Compound	Space group	Theory	Optical reflectivity R at 450 nm [%]	Optical reflectivity R at 550 nm [%]	Optical reflectivity R at 633 nm [%]	Optical reflectivity R at 650 nm [%]
Mn3Fe	P4/mmm	DFT-r2SCAN	53	64	64	64
HgIBr₃	C2/m	r2SCAN+rVV10	15	13	14	13
Mn₂SiB₂	Cmmm	DFT-r2SCAN	45	51	52	52
La₂AgAl₂	C2/m	DFT-r2SCAN	56	57	58	58
AsTe2	P-3m1	r2SCAN+rVV10	88	89	89	89
Mg₇Zn₅	C2/m	DFT-r2SCAN	86	86	85	84
Ti₄CoRh	P4/mmm	DFT-r2SCAN	53	60	60	59
La2YScBi4	P2/m	r2SCAN+rVV10	43	41	42	42
TaPt₂Cu₂	C2/m	DFT-r2SCAN	53	54	55	55
ScAu8Al2	C2/m	DFT-r2SCAN	61	66	66	66
K₃AgTe₄	Immm	r2SCAN+rVV10	25	33	47	47
Ag₂GeP₂	I-42d	DFT-r2SCAN	48	48	42	41
Pd₉SnSb₂	P4/mmm	DFT-r2SCAN	62	66	67	66
Sc₃Zn₂In₃	P-62m	DFT-r2SCAN	44	54	54	54
Ni₂NbSn	Fm-3m	DFT-r2SCAN	51	46	44	42
Zr₂Zn₂InAl	P-6m2	DFT-r2SCAN	42	46	50	50